First-principles data

According to PBE, rhombohedral Mg2TiGeO6 in R3 has an average electron effective mass of 1.35 m_e.
According to r2SCAN, monoclinic Sc2TiSiO7 in Cm has an average electron effective mass of 3.24 m_e.
According to LDA, rhombohedral LaYI6 in R3 has an average electron effective mass of 1.27 m_e.
At the r2SCAN level, monoclinic W3MoS4O4 in Cm shows an average electron effective mass of 0.64 m_e.
At the r2SCAN level, tetragonal HfGeSi2O8 in I-4m2 shows an average electron effective mass of 0.41 m_e.
According to PBEsol, a two-dimensional crystal of ZrSn2SeS5 has an average electron effective mass of 0.60 m_e.
According to GLLB-SC, tetragonal CsPbIBr2 in P4/mmm has an average electron effective mass of 0.21 m_e.
At the LDA level, monoclinic Bi2Sb2S3Se3 in Cm (remark: doubtful: the gap is so narrow that the bands may be inverted) shows an average electron effective mass of 0.19 m_e.
At the PBE level, monoclinic Y4TaSbNb2O16 in C2 shows an average electron effective mass of 2.60 m_e.
At the PW91 level, tetragonal KAuCl4 in I4/mcm shows an average electron effective mass of 0.76 m_e.
According to LDA, In2GaAlO6 in Cm has an average electron effective mass of 0.24 m_e.
According to r2SCAN, monoclinic Sn3SiGe2O12 in P2 has an average electron effective mass of 0.43 m_e.
According to r2SCAN, CdIn2Se3S in P1 has an average electron effective mass of 0.16 m_e.
At the LDA level, a two-dimensional crystal of orthorhombic SnMgO2 in Aem2 (layer count 1) shows an average electron effective mass of 0.72 m_e.
At the PBE level, cubic CdF2 shows an average electron effective mass of 0.38 m_e. When CdF2 (Fm-3m) is measured, the electron mass is 0.4 m_e.
At the LDA level, monoclinic In3Al2GaN6 in C2/m (remark: doubtful) shows an average electron effective mass of 0.29 m_e.